Calculations on Si on Sb's site in ScGeSbO6 (P42nm) with r2SCAN with HSE06 band edges (remark: further charges may be stable) yield an unpaired electron count at charge 0 of 1 and an unpaired electron count at charge -1 of 0.00.
Calculations on an O monovacancy (V(O)) in triclinic Zr₂ON₂ (No. 1) (site 1a at 0.52 0.06 0.84) with DD-RSH-CAM (remark: further charges may be stable) yield an E(+/2+) - E_VBM of 1.75 eV, an E_CBM - E(+/2+) of 1.19 eV, an E(0/+) - E_VBM of 2.25 eV and an E_CBM - E(0/+) of 0.69 eV.